First-principles data

Sr-Mg-Ag-Zn compound SrMgAg<sub>2</sub>Zn<sub>2</sub> (P-3m1) | DFT-r2SCAN | absolute value of eQV_zz/h at the zinc nucleus: 13.4 MHz | highest pure quadrupole resonance frequency of zinc: 4.03 MHz